Compound  Space group  Case  Theory  Remark  Result
monoclinic HfO₂(001) sandwiched between TiN(111) electrodes  -  interstitial H (0.9 Å outside the electrode's outer plane; nearest its centre are H at 0.0 Å, Ti at 1.9 Å and Ti at 2.0 Å) in a stack  PBEsol on r²SCAN geometries  atoms' shifts narrowly missed their lab check; one small model of the interface  initial-state O 1s binding-energy shift caused by the defect (one atom 3.4 Å from the defect's centre) 0.03 eV; initial-state Ti 2p binding-energy shift caused by the defect (one atom 3.7 Å from the defect's centre) 0.00 eV
rhombohedral perovskite lanthanum aluminium oxide  -  Ruᵢ  r2SCAN meta-GGA  -  distance from the Ru atom to its nearest neighbour, O (charge +6) 1.83 Å; distance from the Ru atom to its nearest neighbour, O (charge +5) 1.86 Å; distance from the Ru atom to its nearest neighbour, O (charge +4) 1.89 Å; distance from the Ru atom to its nearest neighbour, O (charge +3) 1.90 Å; distance from the Ru atom to its nearest neighbour, O (charge +2) 1.92 Å; distance from the Ru atom to its nearest neighbour, O (charge +1) 2.02 Å
H-passivated Si(111)  -  reaction GeH3SiH3(g) + H* → GeH3* + SiH4(g) (exchange with a surface group; the molecule's Ge atom gives one of its own H atoms to the leaving group, and takes the surface's) at a surface Si atom, 1.15 nm² surface cell  r²SCAN+rVV10  its k-points omit Γ, so the gap may be too wide  highest occupied level of the slab (before the step, relative to vacuum) -5.00 eV; lowest unoccupied level of the slab (before the step, relative to vacuum) -3.74 eV; highest occupied level of the slab (after the step, with any gaseous product gone, relative to vacuum) -5.01 eV; lowest unoccupied level of the slab (after the step, with any gaseous product gone, relative to vacuum) -3.75 eV
the aqueous cleavage of the Ge-N bond of GeF3-NH2 (a cluster model of the oxidised surface of a nitride of Ge) by water  -  3 further explicit waters, in pure water, associative path  LC-ωPBE-D3(BJ)/SMD//B3LYP-D4  this method missed its lab check  Gibbs energy of the reactant complex relative to the separated reactants (25 °C) 27.7 kJ/mol; Gibbs energy of the first intermediate relative to the separated reactants (adduct, 25 °C) -19.2 kJ/mol; Gibbs energy of the second transition state relative to the separated reactants (H transfer, 25 °C) -17.0 kJ/mol; Gibbs energy of the second intermediate relative to the separated reactants (adduct, 25 °C) -24.1 kJ/mol; Gibbs energy of the third transition state relative to the separated reactants (2 H transfers, 25 °C) -19.8 kJ/mol; Gibbs energy of the third intermediate relative to the separated reactants (adduct, 25 °C) -53.7 kJ/mol
clean Si0.5Ge0.5(001)-2×1  -  band of the wag of SiH2 bonded to two Si (mixed with the twist of SiH2 bonded to two Si; rock of SiH3 bonded to Si; one mode per cell) at the reacting site after the step Si2H6(g) → Si2H5* + H* (at the two atoms of one dimer (bare Si and bare Si)), 2.5 nm² cell  r²SCAN+rVV10  not checked against measurements; the product may have lower forms  infrared intensity (per cell, field normal to the surface) 12 km/mol
pair of parallel-oriented WSi₂N₄ septuple layers stacked AbBcBbA BcCaCcB from bottom to top  -  -2% in-plane biaxial strain, sites labeled bottom to top, uppercase for anions and lowercase for cations  DFT-LDA  not checked against measurements  computed band gap 2.27 eV
titanium (Ti)  P6₃/mmc, #194  Beᵢ diffusion  r2SCAN meta-GGA  -  magnetic moment of Be (at the transition state) 0 μB; relaxation volume (at the transition state) 10.6 Å³; shortest Be-Ti distance (at the transition state) 2.15 Å
initially bare anatase TiO2(001), after replacing 3.1 O per nm² by S  -  1.28 nm² cell  rev-vdW-DF2//r²SCAN+rVV10  the starting surface has a lower form  shift of the vacuum level from the unmodified surface (against the potential deep in the slab) 0.98 eV
near-interface V_As–F defect at Al₂O₃ on the cation-terminated In₀.₅Ga₀.₅As(001) surface  -  interface 1 (cation-terminated upper (001) face of In₀.₅Ga₀.₅As under Al₂O₃), 2.0 Å into In₀.₅Ga₀.₅As  r2SCAN meta-GGA  one site in one model; includes a wider rearrangement of the stack; not checked against measurements  binding energy (positive if bound) relative to a free F atom (charge 0 before and after) 4.98 eV; binding energy (positive if bound) relative to a free F atom (charge -1 before and after) 4.28 eV; binding energy (positive if bound) relative to a free F atom (charge -2 before and after) 5.13 eV; binding energy (positive if bound) relative to a free F atom (Fermi level at the VBM of In0.5Ga0.5As) 4.54 eV; binding energy (positive if bound) relative to a free F atom (Fermi level at mid-gap of In0.5Ga0.5As) 4.64 eV; binding energy (positive if bound) relative to a free F atom (Fermi level at the CBM of In0.5Ga0.5As) 4.74 eV
a parallel bilayer of H-WTe2 in AbA BcB stacking  -  sites lettered from the bottom, anions in capitals  optB86b-vdW  not checked against measurements  valence band maximum relative to the vacuum above -4.858 eV; conduction band minimum relative to the vacuum above -3.774 eV
a regular Ge-Ge bond near the interface of nitrided GeO2 on Ge(001)  -  1.1 Å into the Ge from interface 2, total charge 0, reaction: among the atoms of Ge-Ge + NH3, a step that breaks Ge-N, Ge-Ge and N-H and forms Ge-H, Ge-H, Ge-O and Ge-N  HISS + transition-state theory with a kT/h prefactor  one path at one site in one model; a more direct path may be much lower; an end point may not be fully relaxed; more than one step, with one saddle converged; not checked against measurements  log10 of the zero-point-corrected reverse rate per second (at 125 °C) -0.3; log10 of the zero-point-corrected reverse rate per second (at 400 °C) 5.3
alpha-Al₂O₃  -  Bi-for-Al substitution, charge -1, spin 1/2, about C3 symmetry, nucleus: Al with 6 O at 1.91 to 1.93 Å, 3.12 Å from the atom with the most spin  PBEsol on HSE06 geometries  -  quadrupole coupling eQVzz/h of ²⁷Al 1.78 MHz; net spin on the atom (in its Voronoi cell) 0.001 electrons